Task: estimate the DFT-r2SCAN result for the (110) facet of cubic ScRh$_3$ [Pm$\bar{3}$m].
Answer: work function Φ 4.21 eV

Q: What does DFT-r2SCAN give for the (001) facet of orthorhombic GdMg$_2$Ir [Cmcm]?
A: The work function Φ is 3.25 eV.